Computed values

r2SCAN+D3(BJ) predicts that a neutral Ga vacancy (next to 1 In and 3 S) in In4Ga4S3Se5 (space group P3m1) (48-atom cell) (remark: doubtful: the moment doesn't fit the electron count, so bands are partly filled on this k-mesh) has a total spin magnetic moment of the cell of 0.625 μB and a highest spin magnetic moment among all atomic sites of 0.051 μB.
PET-OMAD-S (machine-learned potential) gives a neutral Mg-on-Al antisite defect in MgY2AlN (space group #123) (40-atom cell, from the pure elements) a defect formation enthalpy ΔH_f of 1.13 eV.
GW (G₀W₀@r2SCAN) gives Ge-site Pt (site 2 of 3) in wollastonite-type calcium metagermanate (1 in 6) (remark: doubtful) a computed maximum bandgap in the neighbourhood of the Fermi energy of 2.537 eV.
PET-MAD-S 1.6 (machine-learned potential) predicts that the (010) surface of NbCoAs (space group #62) (5.6 Å film) has a surface energy σ of 2.18 J m⁻².